* rhombohedral Al2SeS (space group No. 160): PBE+D3(BJ) (remark: without LO-TO splitting) highest phonon wavenumber at q = 0 (without LO–TO splitting) 477 cm^-1
* trigonal hafnium ditelluride (space group No. 164): rev-vdW-DF2 (remark: without LO-TO splitting) highest phonon wavenumber at q = 0 (without LO–TO splitting) 170 cm^-1